Computed values

bare (10-10)-oriented AlN surface, ordered monolayer of the carboxylic acid C12H24O3 (R-COOH → RCOO* + H*, R = 11-hydroxyundecyl, H* on a surface anion), 4.32 molecules per nm², 2 per cell / BEEF-vdW on rev-vdW-DF2 geometries (remark: not checked against measurements) / reaction energy per molecule relative to the uncoated surface and gas-phase molecules (negative = favorable) -4.55 eV
indium(III) phosphide, nitrogen at an interstitial site, in the lowest form on its migration path / PBEsol (remark: a rival form or path lies close; the same calculation in r2SCAN missed its lab check) / lowest principal value of the elastic dipole tensor for q = +1, EF = E_VBM (positive = expansive) 2.1 eV / middle of the three eigenvalues of the elastic dipole P, charge state q = +1, Fermi level pinned at the VBM, P > 0 for expansion 7.1 eV / maximum principal elastic dipole, charge +1, EF − E_VBM = 0 (positive for expansion) 9.4 eV